PBEsol predicts that Ga₂S₃ (monolayer, structure type α-In₂Se₃) (at -2% biaxial strain, in a form with sixfold metals and the middle anion centred (AbCaB), on the polar form's lattice) (remark: not checked against measurements) has a total-energy difference E − E(polar) of 251.19 meV per 5-atom cell. PBEsol predicts that In₂S₃ (monolayer, structure type α-In₂Se₃) (at -1% biaxial strain, in a form with sixfold metals and the middle anion moved along a lattice vector, on the polar form's lattice) (remark: not checked against measurements) has a total-energy difference E − E(polar) of -56.02 meV per 5-atom cell. PBEsol predicts that 2D In₂Se₃ (monolayer, structure type α-In₂Se₃) (at -4% biaxial strain, in a form with sixfold metals and the middle anion moved along a lattice vector, on the polar form's lattice) (remark: not checked against measurements) has a total-energy difference E − E(polar) of -103.37 meV per 5-atom cell. r2SCAN+rVV10 gives Ga₂Se₃ (monolayer, structure type α-In₂Se₃) (at +4% biaxial strain, in a form with sixfold metals and the middle anion centred (AbCaB), on the polar form's lattice) (remark: not checked against measurements) a total-energy difference E − E(polar) of 642.71 meV per 5-atom cell.